First-principles data

According to r2SCAN-D4//ωB97X-D3(BJ), the gas-phase protolysis Ni(acac)2 + CH3OH → Ni(CH3O)(acac) + Hacac (Hacac: acetylacetone (enol), acac: acetylacetonate) (remark: the same calculation in ωB97M-V missed its lab check on transition metals' reaction enthalpies; a ground state's spin is unsure) has a 298 K reaction enthalpy of 94.6 kJ mol⁻¹.